Calculated properties

SrEuVO₂Br₂ (#107)
functional: r²SCAN+U
effective density of valence states at 300 K: 1.2e+21 per cm³
distance to the next valence band of its spin: 0.00 eV
distance to the valence top of the other spin: 0.34 eV

Hf (Im-3m)
functional: r2SCAN meta-GGA
plasma frequency: 6.34 eV
rms Fermi velocity: 4.35 ×10⁵ m/s
resistivity times mean free path: 5.57 ×10⁻¹⁶ Ω m²

Tl₃TbBi₂S₆ (#12)
functional: r²SCAN+rVV10
energy of formation: -0.91 eV/atom

KAmGeS4 (P21)
functional: r²SCAN+rVV10
electron density of states mass: 6.5 m_e
effective density of conduction states at 300 K: 4.1e+20 per cm³
distance to the next conduction band of its spin: 0.00 eV
distance to the conduction bottom of the other spin: 2.12 eV
hole mass: 4.9 m_e
hole density of states mass: 6.1 m_e

Ca₂MnGa₃ (#194)
functional: r2SCAN meta-GGA
net moment: 0.00 μB/atom

ScZrPdZn (#99)
functional: r2SCAN meta-GGA
interband ε2 (3 eV): 9.6
interband ε2 (5 eV): 9.8

C₂₄H₂₀I₈N₂ (#2)
functional: r²SCAN+rVV10
field gradient Vzz (N): -2.63 ×10²¹ V/m²
field gradient's asymmetry (N): 0.24
quadrupole coupling size (N): 1.30 MHz
highest NQR line (N): 1.05 MHz

CuMoF₆ (#2)
functional: r²SCAN+U
site moments (Cu): -0.75 μB
site moments (Mo): 1.05 μB

Sc₂TiZnN (#123)
functional: r2SCAN meta-GGA
bulk modulus: 130 GPa

Pd₂PtP (#62)
functional: r2SCAN meta-GGA
absorption of a small sphere in water (400 to 700 nm): 18 μm²/μm³
absorption of a small sphere in water (700 to 1350 nm): 5.3 μm²/μm³

Rh₂ZrIn (#139)
functional: r2SCAN meta-GGA
mean Bader basin volume (Rh): 19.3 Å³
mean Bader basin volume (Zr): 12.8 Å³
mean Bader basin volume (In): 16.0 Å³

Rh₇Sn₃B₂ (#65)
functional: r2SCAN meta-GGA
width of hyperbolic range: 0.00 eV
mean interband ε2 from 800 to 2500 nm: 36

BaAg₂SiTe₂S₂ (#5)
functional: r²SCAN+rVV10
electron mass (at 8° from the normal to the bc plane): 0.37 m_e
electron mass (at 8° from c): 0.55 m_e
electron mass (along b): 0.56 m_e

BaCu₅In₂ (#71)
functional: r2SCAN meta-GGA
resistivity times mean free path along worst axis: 17.0 ×10⁻¹⁶ Ω m²

Cu₂AsS₄ (#121)
functional: r2SCAN meta-GGA
wavelength (dip in reflectance): 530 nm
reflectance (dip in reflectance): 16 %

La₆SbAs₃P₂ (#12)
functional: r²SCAN+rVV10
electrons per atom (filled shells, La 5d): 1.9
electrons per atom (filled shells, La 4f): 0.2
band centre from the Fermi level (filled shells, La 4f): -1.20 eV
electrons per atom (filled shells, Sb 5s): 1.5
band centre from the Fermi level (filled shells, Sb 5s): -8.27 eV
electrons per atom (filled shells, Sb 5p): 3.8

CsKMoBr6 (P312)
functional: r²SCAN+U+rVV10 shifted to the HSE06 gap
refractive index at 589 nm (across c): 2.34
refractive index at 589 nm (along c): 1.44

CdCoPuO6 (P-31c)
functional: r²SCAN+U
energy above hull: 53 meV/atom
density: 7.70 g/cm³
formation energy with spin-orbit coupling: -1.901 eV/atom

MgRh₂Sn₂ (#127)
functional: r2SCAN meta-GGA
resistivity times mean free path along worst axis: 30.9 ×10⁻¹⁶ Ω m²

Ca2GaSn (Amm2)
functional: r2SCAN meta-GGA
states at the Fermi level: 0.27 per eV per atom

K₅InBr₆ (#12)
functional: r²SCAN+rVV10
energy of formation: -1.76 eV/atom

CaPd₅Ge₂ (#71)
functional: r2SCAN meta-GGA
interband ε2 (3 eV): 9.2
interband ε2 (5 eV): 5.1

Na₆Cd₇S₁₀ (#8)
functional: r2SCAN meta-GGA
nearest neighbours (Cd–S): 2.46 Å
nearest neighbours (Na–S): 2.70 Å

RbP₄N₇ (#62)
functional: r2SCAN meta-GGA
distance to the next valence band: 0.00 eV